rhombohedral MnTa3Mg4N8 (R-3m), P-on-N substitution (PN) (next to 3 Mg and 3 Ta), 1 in 16
functional: SevenNet-l3i5 (machine-learned potential)
substitutional energy: 2.49 eV

tetragonal Nb5Se4 (I4/m), Gd-on-Nb substitution (GdNb) (12-fold site), 1 in 15
functional: DFT-HSE06
substitutional energy: 1.22 eV

orthorhombic Sn4GeSi3 (Amm2), P-on-Ge substitution (PGe), 1 in 4
functional: PET-OMAD-S+D3(BJ) (machine-learned potential)
substitutional energy: 0.02 eV

hexagonal Y3Ge5 (P-62c), Lu-on-Y substitution (LuY), 1 in 12
functional: optB88-vdW
remark: doubtful: it includes the strain energy of another functional's geometry
substitutional energy: 0.46 eV

cubic AlCoBe4 (F-43m), Ir-on-Co substitution (IrCo), 1 in 8
functional: DFT-PBEsol
substitutional energy: -1.20 eV

Au3CuSn4 (P-3m1), Bi substituting for Sn (site 1 of 4), 1 in 24
functional: DFT (LDA)
remark: doubtful: it includes the strain energy of another functional's geometry
substitutional energy: 0.44 eV

tetragonal Al3RhRu3Ti (P4mm), Hf-on-Ti substitution (HfTi), 1 in 4
functional: r²SCAN+rVV10
remark: doubtful: it includes the strain energy of another functional's geometry
substitutional energy: 0.33 eV

Na (Im-3m), Cd substituting for Na, 1 in 32
functional: PET-OMat-S (machine-learned potential)
substitutional energy: -0.16 eV

AgCuSb (P4/nmm), Si substituting for Sb, 1 in 8
functional: PET-MAD-S 1.6 (machine-learned potential)
substitutional energy: 0.48 eV

NbO-type molybdenum mononitride, O-on-N substitution (ON), 1 in 12
functional: r²SCAN+rVV10
substitutional energy: -2.62 eV

hexagonal Co3Ru3MoW (P-6m2), Rh-on-Ru substitution (RhRu), 1 in 9
functional: DFT-r2SCAN
substitutional energy: -0.37 eV

monoclinic GeSiC3 (Cm), Sn-on-C substitution (SnC) (site 6 of 6), 1 in 18
functional: rSCAN
remark: doubtful: it includes the strain energy of another functional's geometry
substitutional energy: 0.54 eV

Fe5Si3 (P63/mcm), Ni substituting for Si, 1 in 12
functional: DFT-PBEsol
substitutional energy: 1.90 eV

triclinic Pd13B2 (P-1), C-on-B substitution (CB), 1 in 4
functional: DFT-PBEsol
substitutional energy: 1.55 eV

monoclinic AlNiPtCo (Cm), Sn-on-Al substitution (SnAl), 1 in 9
functional: DFT-r2SCAN
substitutional energy: 1.83 eV

Mg2Sn2PAs3 (C2), Te substituting for P, 1 in 4
functional: DFT (LDA)
remark: doubtful: it includes the strain energy of another functional's geometry
substitutional energy: 0.49 eV